Crystal, Symmetry, System, Theory, Lattice strain Δd/d_0 of the (001) planes [%]
CrO, P42/mmc, +0.8% biaxial strain in the (001) plane, DFT-r2SCAN, -0.586
ordered CuIn0.5Ga0.5Se2, "I-4, tetragonal", (001) plane strained biaxially by +2%, DFT-PBE, -2.407